Q: What does HSE06 hybrid DFT give for a neutral Pt vacancy (4-fold site) in SrPt4ZnSb (P-1) (42-atom simulation cell, with respect to the elemental phases) (remark: doubtful: it includes the strain energy of another functional's geometry)?
A: The E_form is 0.7 eV.

Task: estimate the GGA-PBEsol result for a substitutional Ge impurity at the Al site (site 4 of 6) in RhCo2Ni3Al6 (P4mm) (site fraction 1/24).
Answer: cell length a 2.862 Å, unit-cell parameter c 17.35 Å, average distance from the dopant site to its 8 nearest neighbors 2.465 Å and per-atom volume change ΔV/V0 0.083 %

Task: estimate the r2SCAN+rVV10 result for the (100) surface of Sn3TeSe3 (P21/m) (8.8 Å film).
Answer: density of states within about 0.2 eV of the Fermi energy 0.298 states/eV per atom

Q: What does r2SCAN+SOC give for a neutral Pt antisite on the Au site in PtPd3Au2 (P4/mmm) (24-atom simulation cell, with respect to the elemental phases)?
A: The E_form is 0.2 eV.

Q: What does HSE03 give for SeS2 (P1)?
A: The calculated maximum bandgap in the neighbourhood of the Fermi energy is 1.997 eV and the calculated HOMO-LUMO energy gap ΔEHL is 1.997 eV.

Task: estimate the BLYP result for a (11-20)-oriented MgYNi2Si2 surface (P-3m1) (4.0 Å thick film) (remark: doubtful: it includes the strain energy of another functional's geometry).
Answer: surface energy σ 1.1 J/m2

Q: What does HSE06 hybrid DFT give for BaNi2P4 (I4/mmm) (remark: doubtful)?
A: The density of states within about 0.4 eV of the Fermi energy is 0.257 states/eV per atom.

Q: What does TM give for a neutral N vacancy (site 3 of 5) in In6N5As (P3m1) (36-atom cell, from the pure elements) (remark: doubtful: it includes the strain energy of another functional's geometry)?
A: The E_form is 1.5 eV.

Task: estimate the GGA-PBEsol result for Ta5Pt (Cmmm).
Answer: atomic volume 17 Å^3/atom

Q: What does SevenNet-0 (machine-learned potential) give for Ba3CaRu4O12 (Amm2)?
A: The polycrystalline shear modulus in the Voigt-Reuss-Hill approximation is 48.27 GPa, the VRH-averaged elastic modulus E is 130.3 GPa, the highest Γ-point phonon frequency of the simulation cell is 518.5 cm^-1, the enthalpy of mixing ΔH_mix from the Pnma end members CaRuO3 and BaRuO3 is 27.81 meV per atom, the νH is 0.349 and the speed of sound (longitudinal, polycrystalline) is 5.608 km s⁻¹.

Task: estimate the GGA-PBEsol result for the (010) surface of GeSiN2O (Cc) (11.3 Å film).
Answer: surface energy σ 1.9 J/m2

Q: What does r2SCAN meta-GGA give for MgGa12 (Im-3)?
A: The calculated band gap is 0.0 eV.

Q: What does r2SCAN meta-GGA give for Zn substituting for Fe (next to 2 Fe and 10 Mn) in Mn13Fe3 (Amm2) (1 in 6)?
A: The cell length a is 7.781 Å, the lattice parameter b is 7.735 Å, the unit-cell parameter c is 7.801 Å, the average distance from the dopant site to its 12 nearest neighbors is 2.757 Å and the per-atom volume change ΔV/V0 is 11.93 %.

Q: What does GGA-PBEsol give for Ti2Ir2In (P4/mbm)?
A: The density of states within about 0.4 eV of the Fermi energy is 0.665 states/eV per atom.

Task: estimate the HSE06 hybrid DFT result for a neutral Si antisite on the Ge site (site 3 of 3) in Ge3Si (Pmc2_1) (in the germanium-rich limit, using a cell of 32 atoms) (remark: doubtful: it includes the strain energy of another functional's geometry).
Answer: E_form -0.1 eV

Task: estimate the HSE06 hybrid DFT result for a (1 0 0)-oriented CaNiSb2 surface (P4/nmm) (4.3 Å thick film).
Answer: E_vac − EF 4.6 eV